First-principles data

harmonic transition-state theory on optB88-vdW//rev-vdW-DF2 gives the conversion of surface-bound HCOOH to surface-bound HCOO and one H adatom on Ir(111) with acac preadsorbed at an areal density of 3.1 nm⁻² (1.61 nm² cell, acac: acetylacetonate) (remark: the same calculation in rev-vdW-DF2 missed its lab check on clean surfaces' barriers; the layer rearranges into a lower form than its reference; the layer has a lower arrangement that the search missed; counts from the reactant's rearranged layer; the top may be too high, as its layer is in a higher form than the reactant's; the search may have missed a lower arrangement of the layer) a log₁₀ of the forward rate constant k_f (s⁻¹) at 200 °C of 3.6, a log₁₀ of the forward rate constant k_f (s⁻¹) at 300 °C of 5.0 and a log₁₀ of the forward rate constant k_f (s⁻¹) at 400 °C of 6.0.